DFT results

LiSbTe2 (P-3m1), neutral Te vacancy, 36-atom cell, from the pure elements / DFT-PBEsol (remark: doubtful) / formation energy E_f: 1.62 eV
Mn2AlB2 MAB phase (Cmmm), (100) surface, 7.2 Å film / SevenNet-l3i5 (machine-learned potential) / surface energy per unit area: 2.79 J/m^2
trigonal ordered ZnS0.75Se0.25 (11-20) surface (P3m1, No. 156), film 3.8 angstroms in thickness / PBE+D3 / conduction band minimum below the vacuum level: 3.03 eV
InBi (P4/nmm) / MS2 / N(E) within ~0.2 eV of EF: 0.276 states/eV per atom / Fermi velocity averaged over the Fermi surface: 6.575 10⁵ m/s
Zr5Al2C3 (R-3m) / DFT-PBEsol / N(E) within ~0.4 eV of EF: 0.360 states/eV per atom
orthorhombic CLi (Immm, No. 71), Mg_Li center, -1.5% equibiaxial strain parallel to (100), Mg doping level 6.25% / rSCAN / computed maximum bandgap in the neighbourhood of the Fermi energy: 3.427 eV / computed HOMO-LUMO gap: 0.000 eV
rhombohedral ordered AlSe0.5S0.5 (R3m, No. 160), isolated sheet, 1L nanosheet / PBE+rVV10L / conduction band minimum below the vacuum level: 3.99 eV
AgSc, (110) film, about 7 Å thick, with La for the outermost Sc / DFT-PBE / N(E) within ~0.2 eV of EF: 1.224 states/eV per atom